Calculated properties

When the reaction (Cp)* → cyclo[CCHCHCHCH]* + H* on Si-terminated hexagonal MoSi2(10-11) is calculated with harmonic transition-state theory on rev-vdW-DF2 (remark: this method missed its lab check on barriers), the 200 °C forward rate constant, log10(k/s⁻¹) is 0.8, the 300 °C forward rate constant, log10(k/s⁻¹) is 2.8, the 400 °C forward rate constant, log10(k/s⁻¹) is 4.2 and the 300 °C reverse rate constant per site at unit coverages, log10(k/s⁻¹) is -2.6.
When the reaction Ru(CH2CHCHCH2)(PhEt)* + O* → Ru(PhEt)* + CH2CHCHCH2O* on Ru(0001) precovered with 7.5 O per nm² (1.59 nm² cell, PhEt: ethylbenzene) is calculated with harmonic transition-state theory on RPBE//rev-vdW-DF2 (remark: an adsorbate's ring lies on the surface, and has nearly left its metal; an adsorbed state may be short-lived; the barrier may be far too high, as the path may not begin at the reactant's lowest pose; only an estimate, as no saddle converged; may be too fast, as any rise to the separated fragments isn't counted), the log10 of the forward rate constant in s⁻¹ at 200 °C, per site at unit coverages is -4.8, the log10 of the forward rate constant in s⁻¹ at 300 °C, per site at unit coverages is -1.5 and the log10 of the forward rate constant in s⁻¹ at 400 °C, per site at unit coverages is 0.8.
We ran harmonic transition-state theory on optB88-vdW//rev-vdW-DF2 on the reaction MoH2(EtCp)2* → MoH2(cyclo[C(CH2CH2)CHCHCHCH])(EtCp)* + H* on Mo(110) precovered with 9.1 NH per nm² (1.75 nm² cell) (remark: the same calculation in rev-vdW-DF2 missed its lab check on clean surfaces' barriers; the layer rearranges into a higher form than its reference, and a lower one may exist; an adsorbate's ring lies on the surface, and has nearly left its metal; the layer has a lower arrangement that the search missed; the program warned about an electronic state; may be too fast, as any rise to the separated fragments isn't counted) and found that its 200 °C forward rate constant, log10(k/s⁻¹) is -0.3, its 300 °C forward rate constant, log10(k/s⁻¹) is 1.8 and its 400 °C forward rate constant, log10(k/s⁻¹) is 3.3.
We ran harmonic transition-state theory on RPBE//rev-vdW-DF2 on IrH(PF3)4 dissociation into IrH(PF3)3 and PF3 on the Si-terminated (011) surface of IrSi (lattice axes b < a < c) (remark: the reactant is unbound in this method, so this means little) and found that its 200 °C forward rate constant, log10(k/s⁻¹) is 8.7, its 300 °C forward rate constant, log10(k/s⁻¹) is 9.4 and its 400 °C forward rate constant, log10(k/s⁻¹) is 9.9.
We ran harmonic transition-state theory on optB88-vdW//rev-vdW-DF2 on the reaction ZrCl4* → ZrCl3* + Cl* on Al-terminated D023-ZrAl3(110) (remark: the same calculation in rev-vdW-DF2 missed its lab check on barriers) and found that its 200 °C forward rate constant, log10(k/s⁻¹) is 3.4, its 300 °C forward rate constant, log10(k/s⁻¹) is 5.1, its 400 °C forward rate constant, log10(k/s⁻¹) is 6.4, its 300 °C reverse rate constant per site at unit coverages, log10(k/s⁻¹) is 8.7 and its base-10 logarithm of the reactive sticking coefficient at 300 °C is 0.0.
When BH3* → BH2* + H* on Rh(100) is calculated with harmonic transition-state theory on r²SCAN+rVV10//rev-vdW-DF2 (remark: the same calculation in rev-vdW-DF2 missed its lab check on barriers), the 200 °C forward rate constant, log10(k/s⁻¹) is 13.0, the 300 °C forward rate constant, log10(k/s⁻¹) is 13.1, the 400 °C forward rate constant, log10(k/s⁻¹) is 13.1, the 300 °C reverse rate constant per site at unit coverages, log10(k/s⁻¹) is 7.4 and the base-10 logarithm of the reactive sticking coefficient at 300 °C is 0.0.
We ran harmonic transition-state theory on rev-vdW-DF2 on the splitting of surface-bound TiCl4 into adsorbed TiCl3 and one chlorine adatom on the aluminum-terminated (110) face of Al3Ti precovered with 17.1 hydrogen atoms per square nanometer (periodic surface cell of 1.4 square nanometres) (remark: this method missed its lab check on clean surfaces' barriers; an adsorbed state may be short-lived; the search may have missed a lower arrangement of the layer; may be too fast, as any rise to the separated fragments isn't counted) and found that its 200 °C forward rate constant, log10(k/s⁻¹) is 10.8, its 300 °C forward rate constant, log10(k/s⁻¹) is 11.0 and its 400 °C forward rate constant, log10(k/s⁻¹) is 11.1.
We ran harmonic transition-state theory on r²SCAN+rVV10//rev-vdW-DF2 on the reaction Cu(P(CH3)3)(acac)* → Cu(CH3C(O)CHC(CH2)O)(P(CH3)3)* + H* on Al/Cu-terminated θ-CuAl2(101) (acac: acetylacetonate) (remark: the same calculation in rev-vdW-DF2 missed its lab check on barriers; only an estimate, as no saddle converged) and found that its 200 °C forward rate constant, log10(k/s⁻¹) is 6.4, its 300 °C forward rate constant, log10(k/s⁻¹) is 7.4, its 400 °C forward rate constant, log10(k/s⁻¹) is 8.2, its 300 °C reverse rate constant per site at unit coverages, log10(k/s⁻¹) is 5.4 and its base-10 logarithm of the reactive sticking coefficient at 300 °C is 0.0.
We ran harmonic transition-state theory on r²SCAN+rVV10//rev-vdW-DF2 on the reaction TiBr4* + SiI3* → TiBr3* + SiBrI3* on Si-terminated TiSi(210) (axes b < c < a) (remark: the same calculation in rev-vdW-DF2 missed its lab check on barriers; an adsorbate has partly split; close to its periodic image, so may depend on the cell's size) and found that its log10 of the forward rate constant in s⁻¹ at 200 °C, per site at unit coverages is 1.8, its log10 of the forward rate constant in s⁻¹ at 300 °C, per site at unit coverages is 3.7, its log10 of the forward rate constant in s⁻¹ at 400 °C, per site at unit coverages is 5.0 and its 300 °C reverse rate constant per site at unit coverages, log10(k/s⁻¹) is 5.9.
We ran harmonic transition-state theory on RPBE//rev-vdW-DF2 on the reaction Al(acac)Cl2* → Al(acac)Cl* + Cl* on Al/Cu-terminated η2-CuAl(001) (axes b < c < a) (acac: acetylacetonate) (remark: the saddle has no imaginary mode on a rigid slab) and found that its 200 °C forward rate constant, log10(k/s⁻¹) is 12.3, its 300 °C forward rate constant, log10(k/s⁻¹) is 12.3, its 400 °C forward rate constant, log10(k/s⁻¹) is 12.3, its 300 °C reverse rate constant per site at unit coverages, log10(k/s⁻¹) is 7.7 and its base-10 logarithm of the reactive sticking coefficient at 300 °C is -3.1.
We ran harmonic transition-state theory on rev-vdW-DF2 on the reaction PtF3* → PtF2* + F* on Pt(111) (remark: this method missed its lab check on barriers) and found that its 200 °C forward rate constant, log10(k/s⁻¹) is 3.0, its 300 °C forward rate constant, log10(k/s⁻¹) is 4.7, its 400 °C forward rate constant, log10(k/s⁻¹) is 5.9 and its 300 °C reverse rate constant per site at unit coverages, log10(k/s⁻¹) is 7.2.
We ran harmonic transition-state theory on RPBE//rev-vdW-DF2 on the splitting of surface-bound SiClF3 into adsorbed SiF3 and one chlorine adatom on the silicon-terminated (112) face of tetragonal WSi2 precovered with 9.6 fluorine atoms per square nanometer (periodic surface cell of 1.24 square nanometres) (remark: the surface itself rearranges; the barrier may be too high, as the path starts above the reactants' lowest state; the layer rearranges into a higher form than its reference, and a lower one may exist; may include a further rebuilding of the surface; the reactant is unbound in this method, so this means little) and found that its 200 °C forward rate constant, log10(k/s⁻¹) is -19.4, its 300 °C forward rate constant, log10(k/s⁻¹) is -13.9 and its 400 °C forward rate constant, log10(k/s⁻¹) is -10.1.
When the reaction HfNBr2* + H* → HfNBr* + HBr* on the Hf/N-terminated HfN(100) surface is calculated with harmonic transition-state theory on RPBE//rev-vdW-DF2 (remark: freeing the products takes more than this barrier; a much lower path may exist; the path's real top is probably higher; only an estimate, as no saddle converged; a reactant or product has no intact minimum), the log10 of the forward rate constant in s⁻¹ at 200 °C, per site at unit coverages is -19.8, the log10 of the forward rate constant in s⁻¹ at 300 °C, per site at unit coverages is -13.9 and the log10 of the forward rate constant in s⁻¹ at 400 °C, per site at unit coverages is -9.7.
When the reaction CH2OH* → CHOH* + H* on Al/Ru-terminated RuAl(110) is calculated with harmonic transition-state theory on rev-vdW-DF2 (remark: this method missed its lab check on barriers), the 200 °C forward rate constant, log10(k/s⁻¹) is 13.0, the 300 °C forward rate constant, log10(k/s⁻¹) is 13.0, the 400 °C forward rate constant, log10(k/s⁻¹) is 13.0 and the 300 °C reverse rate constant per site at unit coverages, log10(k/s⁻¹) is 7.0.
We ran harmonic transition-state theory on r²SCAN+rVV10//rev-vdW-DF2 on the reaction HCl* + O* → OH* + Cl* on Si-terminated ZrSi2(021) (axes c < a < b) (remark: the same calculation in rev-vdW-DF2 missed its lab check on barriers) and found that its log10 of the forward rate constant in s⁻¹ at 200 °C, per site at unit coverages is 12.3, its log10 of the forward rate constant in s⁻¹ at 300 °C, per site at unit coverages is 12.2, its log10 of the forward rate constant in s⁻¹ at 400 °C, per site at unit coverages is 12.2 and its 300 °C reverse rate constant per site at unit coverages, log10(k/s⁻¹) is -0.7.
We ran harmonic transition-state theory on r²SCAN+rVV10//rev-vdW-DF2 on the reaction N(CH3)2* → CH3NCH2* + H* on Si/Ti-terminated Ti5Si3(0001) (remark: the same calculation in rev-vdW-DF2 missed its lab check on barriers; run without spin, with rev-vdW-DF2's change with spin added; the program warned about an electronic state; the saddle has no imaginary mode on a rigid slab; the saddle is mainly another motion than the bond's breaking) and found that its 200 °C forward rate constant, log10(k/s⁻¹) is 5.5, its 300 °C forward rate constant, log10(k/s⁻¹) is 6.8, its 400 °C forward rate constant, log10(k/s⁻¹) is 7.7 and its 300 °C reverse rate constant per site at unit coverages, log10(k/s⁻¹) is -5.8.
We ran harmonic transition-state theory on rev-vdW-DF2 on the surface reaction SiHCl3* → SiCl3* + H* on the silicon-terminated (111) face of C54-phase TiSi2 at an initial N(CH3)2 coverage of 3.7 per nm² (periodic surface cell of 1.36 square nanometres) (remark: this method missed its lab check on clean surfaces' barriers; the barrier may be too high, as the path starts above the reactants' lowest state; the layer rearranges into a higher form than its reference, and a lower one may exist; DFT didn't follow the whole path; may be too fast, as any rise to the separated fragments isn't counted) and found that its 200 °C forward rate constant, log10(k/s⁻¹) is 0.2, its 300 °C forward rate constant, log10(k/s⁻¹) is 2.2, its 400 °C forward rate constant, log10(k/s⁻¹) is 3.6 and its common logarithm of the reaction probability per surface collision from the gas phase at 300 °C, layer blocking not included is -10.7.
When the reaction Si2Cl6* → 2 SiCl3* on Co/Si-terminated CoSi(100) precovered with 1.3 iPr-amd per nm² (1.56 nm² cell, iPr-amd: N,N'-diisopropylacetamidinate) is calculated with harmonic transition-state theory on optB88-vdW//rev-vdW-DF2 (remark: the same calculation in rev-vdW-DF2 missed its lab check on clean surfaces' barriers; only an estimate, as no saddle converged; may be too fast, as any rise to the separated fragments isn't counted), the 200 °C forward rate constant, log10(k/s⁻¹) is 6.0, the 300 °C forward rate constant, log10(k/s⁻¹) is 7.1, the 400 °C forward rate constant, log10(k/s⁻¹) is 7.9 and the common logarithm of the reaction probability per surface collision from the gas phase at 300 °C, layer blocking not included is 0.0.
We ran harmonic transition-state theory on RPBE//rev-vdW-DF2 on CO2* → CO* + O* on Si-terminated Mo3Si(110) with 3.0 CO nm⁻² preadsorbed (periodic surface cell of 1.35 square nanometres) (remark: the reactant is unbound in this method, so this means little) and found that its 200 °C forward rate constant, log10(k/s⁻¹) is 11.7, its 300 °C forward rate constant, log10(k/s⁻¹) is 12.1 and its 400 °C forward rate constant, log10(k/s⁻¹) is 12.4.
We ran harmonic transition-state theory on rev-vdW-DF2 on the reaction Ir(EtCp)(chd)* → Ir(cyclo[CH2CHCHCHCHCH])(EtCp)* + H* on Ir(111) precovered with 5.6 CO per nm² (1.61 nm² cell, chd: 1,3-cyclohexadiene) (remark: this method missed its lab check on clean surfaces' barriers; may be too fast, as any rise to the separated fragments isn't counted) and found that its 200 °C forward rate constant, log10(k/s⁻¹) is 7.7, its 300 °C forward rate constant, log10(k/s⁻¹) is 8.6 and its 400 °C forward rate constant, log10(k/s⁻¹) is 9.2.
We ran harmonic transition-state theory on r²SCAN+rVV10//rev-vdW-DF2 on the reaction MoN(PF3)3* → Mo(PF3)3* + N* on Mo/N-terminated β-Mo2N(001) (remark: the same calculation in rev-vdW-DF2 missed its lab check on barriers; the program warned about an electronic state) and found that its 200 °C forward rate constant, log10(k/s⁻¹) is 11.6, its 300 °C forward rate constant, log10(k/s⁻¹) is 11.9 and its 400 °C forward rate constant, log10(k/s⁻¹) is 12.1.
We ran harmonic transition-state theory on RPBE//rev-vdW-DF2 on the reaction AlH2(dmap)* → AlH(dmap)* + H* on Ni(111) (dmap: 1-dimethylamino-2-propoxide) (remark: no saddle, as the path falls straight to the products; further bonds break past the saddle) and found that its 200 °C forward rate constant, log10(k/s⁻¹) is 6.5, its 300 °C forward rate constant, log10(k/s⁻¹) is 7.6, its 400 °C forward rate constant, log10(k/s⁻¹) is 8.4 and its base-10 logarithm of the reactive sticking coefficient at 300 °C is -4.2.
We ran harmonic transition-state theory on r²SCAN+rVV10//rev-vdW-DF2 on the reaction SiC(CH3)(NCH3)2* → Me-amd* + Si* on Ni/Si-terminated NiSi(010) (axes b < a < c) (Me-amd: N,N'-dimethylacetamidinate) (remark: the same calculation in rev-vdW-DF2 missed its lab check on barriers; the surface itself rearranges; a pose that displaces a surface atom is lower) and found that its 200 °C forward rate constant, log10(k/s⁻¹) is 9.1, its 300 °C forward rate constant, log10(k/s⁻¹) is 9.8 and its 400 °C forward rate constant, log10(k/s⁻¹) is 10.3.
When *NH3 + *Br → *NH2 + *HBr over Si-terminated HfSi(210) (cell axes b < c < a) is calculated with harmonic transition-state theory on optB88-vdW//rev-vdW-DF2 (remark: the same calculation in rev-vdW-DF2 missed its lab check on barriers; a lower path, on which other bonds change too, may exist), the log10 of the forward rate constant in s⁻¹ at 200 °C, per site at unit coverages is -9.1, the log10 of the forward rate constant in s⁻¹ at 300 °C, per site at unit coverages is -5.4, the log10 of the forward rate constant in s⁻¹ at 400 °C, per site at unit coverages is -2.7 and the 300 °C reverse rate constant per site at unit coverages, log10(k/s⁻¹) is 9.4.
When the reaction Al(C2H5)(Cp)* → Al(C2H5)* + (Cp)* on Al/Sc-terminated Al3Sc(111) is calculated with harmonic transition-state theory on RPBE//rev-vdW-DF2, the 200 °C forward rate constant, log10(k/s⁻¹) is 10.7, the 300 °C forward rate constant, log10(k/s⁻¹) is 11.0, the 400 °C forward rate constant, log10(k/s⁻¹) is 11.2 and the 300 °C reverse rate constant per site at unit coverages, log10(k/s⁻¹) is 2.9.
When the formation of Al(CH3CH(CH2)CH3)Cl* and CH3CH(CH2)CH3* from Al(CH3CH(CH2)CH3)2Cl* on the Ni2Al3(10-11) slab terminated by Al atoms is calculated with harmonic transition-state theory on RPBE//rev-vdW-DF2, the 200 °C forward rate constant, log10(k/s⁻¹) is 9.7, the 300 °C forward rate constant, log10(k/s⁻¹) is 10.2, the 400 °C forward rate constant, log10(k/s⁻¹) is 10.6, the 300 °C reverse rate constant per site at unit coverages, log10(k/s⁻¹) is 4.8 and the base-10 logarithm of the reactive sticking coefficient at 300 °C is -4.1.
When Cl atom transfer from adsorbed AlH(CH3)2Cl to the Al-terminated NiAl(100) surface, leaving AlH(CH3)2* is calculated with harmonic transition-state theory on optB88-vdW//rev-vdW-DF2 (remark: the same calculation in rev-vdW-DF2 missed its lab check on barriers; a bond is so stretched that an adsorbate may be little more than its pieces), the 200 °C forward rate constant, log10(k/s⁻¹) is 9.8, the 300 °C forward rate constant, log10(k/s⁻¹) is 10.2 and the 400 °C forward rate constant, log10(k/s⁻¹) is 10.5.
We ran harmonic transition-state theory on r²SCAN+rVV10//rev-vdW-DF2 on the reaction SiI2OH* → SiIOH* + I* on Si-terminated Mo5Si3(110) (remark: the same calculation in rev-vdW-DF2 missed its lab check on barriers) and found that its 200 °C forward rate constant, log10(k/s⁻¹) is 9.0, its 300 °C forward rate constant, log10(k/s⁻¹) is 9.6, its 400 °C forward rate constant, log10(k/s⁻¹) is 10.0 and its 300 °C reverse rate constant per site at unit coverages, log10(k/s⁻¹) is 1.1.